Calculated properties

Task: estimate the PBE0-D3(BJ)//ωB97X-D3(BJ) result for the gas-phase diatomic ReS dissociating to Re + S (remark: not checked against measurements; a ground state's spin is unsure).
Answer: bond dissociation energy at 0 K 4.11 eV

Q: What does CCSD(T)//ωB97X-D3(BJ) give for the gas-phase dissociation GaMe2(OMe) → GaMe2 + OCH3 (remark: not checked against measurements)?
A: The bond dissociation energy at 0 K is 4.22 eV.

Task: estimate the ωB97M-V//ωB97X-D3(BJ) result for the gas-phase dissociation CrO2HEt → CrO2Et + H (remark: not checked against measurements; unsure, as CCSD(T) disagrees; the double hybrid and the other functionals disagree).
Answer: bond dissociation energy at 0 K 2.06 eV

Task: estimate the B2GP-PLYP-D3(BJ)//ωB97X-D3(BJ) result for the gas-phase dissociation BMe(AsH3) → BMe + AsH3 (remark: not checked against measurements; a ground state's spin is unsure).
Answer: bond dissociation energy at 0 K 0.07 eV